DFT results

| Crystal | Symmetry | Case | Method | Remark | Energy of formation [eV] |
|---|---|---|---|---|---|
| HfZrCGe | P-6m2 | neutral Zr vacancy (V_Zr), vs. pure elements, 32 atoms/cell | PET-MAD-S 1.6 (machine-learned potential) | - | 4.47 |
| In3GaAl4N8 | P3m1 | neutral Ga self-interstitial (Ga_i), vs. pure elements, 48 atoms/cell | DFT-HSE06 | doubtful: it includes the strain energy of another functional's geometry | 5.76 |
| SrPt4B | P6/mmm | neutral Pt vacancy (V_Pt) (13-fold site), vs. pure elements, 36 atoms/cell | DFT-r2SCAN | - | 1.74 |
| Rb2NaP | P6_3/mmc | neutral Rb vacancy (V_Rb), vs. pure elements, 32 atoms/cell | PET-OMat-S (machine-learned potential) | - | 0.52 |
| SrMg2Au4Al | R-3m | neutral Mg vacancy (V_Mg), vs. pure elements, 32 atoms/cell | DFT-r2SCAN | - | 1.29 |
| MgPtAl | Pnma | neutral Mg vacancy (V_Mg), vs. pure elements, 24 atoms/cell | DFT-PBEsol | - | 2.34 |
| LiReO3 | R3c | neutral Li antisite on the Re site (Li_Re), vs. pure elements, 40 atoms/cell | DFT-r2SCAN | - | -2.28 |
| LiScTi2O6 | R3 | neutral Li vacancy (V_Li), vs. pure elements, 40 atoms/cell | SevenNet-0 (machine-learned potential) | - | 4.27 |
| Ga5AlN6 | C222 | neutral Ga vacancy (V_Ga) (site 2 of 3), vs. pure elements, 24 atoms/cell | DFT-r2SCAN | doubtful: the cell isn't fully relaxed | 7.28 |
| Zr3InN2 | P63/mmc | neutral Zr vacancy (3-fold site), 36-atom cell, from the pure elements | r²SCAN+D3(BJ)-ATM | - | 2.69 |
| Ti4P3 | I-43d | neutral P self-interstitial (P_i), supercell of 28 atoms, under phosphorus-rich conditions | DFT-HSE06 | doubtful: it includes the strain energy of another functional's geometry | 3.87 |
| Mg5Zn3 | P63/mcm | neutral He interstitial, 32-atom cell, from the pure elements | PET-MAD-S 1.6 (machine-learned potential) | - | 1.45 |
| Ca2MgSbBi | Cmc21 | neutral Mg vacancy, 30-atom cell, from the pure elements | PET-MAD-S 1.6+D3(BJ) (machine-learned potential) | - | 2.02 |
| Si5C3 | P3m1 | neutral C self-interstitial (C_i), supercell of 32 atoms, under silicon-rich conditions | DFT-r2SCAN | - | 2.01 |
| Co6Ga5Ge | Cmmm | neutral Ga vacancy (site 1 of 3), 36-atom cell, from the pure elements | DFT-PBEsol | - | 1.46 |
| RbKSn2Bi2 | P3m1 | neutral Bi vacancy (V_Bi) (site 1 of 2), vs. pure elements, 24 atoms/cell | PET-OMat-S (machine-learned potential) | - | 1.57 |
| Pd5ZnP | P4/mmm | neutral Pd interstitial, 28-atom cell, from the pure elements | DFT-HSE06 | doubtful: it includes the strain energy of another functional's geometry | 2.21 |
| YSc5InN7 | Cm | neutral Y antisite on the Sc site (Y_Sc) (site 3 of 5), vs. pure elements, 28 atoms/cell | DFT (LDA) | doubtful: it includes the strain energy of another functional's geometry | 0.37 |
| CaLaSe2 | P4/mmm | neutral Ca antisite on the La site (Ca_La), vs. pure elements, 32 atoms/cell | DFT-r2SCAN | - | -0.18 |
| TaVO5 | Pmc2_1 | neutral Cu interstitial (Cu_i), vs. pure elements, 28 atoms/cell | TM | doubtful: it includes the strain energy of another functional's geometry | 1.26 |
| Zn3Al | P4/mmm | neutral Al vacancy (V_Al), supercell of 32 atoms, under aluminum-rich conditions | MACE-MPA-0 (machine-learned potential) | - | 0.19 |
| HgZnSTe | I2_12_12_1 | neutral Zn vacancy (V_Zn), vs. pure elements, 32 atoms/cell | GAM | doubtful: it includes the strain energy of another functional's geometry | 1.62 |
| La6SnO12 | R-3 | neutral O interstitial, 38-atom cell, from the pure elements | DFT-HSE06 | doubtful: it includes the strain energy of another functional's geometry | 0.06 |
| Au3CuSn4 | P-3m1 | neutral Au vacancy (site 2 of 4), 48-atom cell, from the pure elements | SOGGA11 | doubtful: it includes the strain energy of another functional's geometry | 0.48 |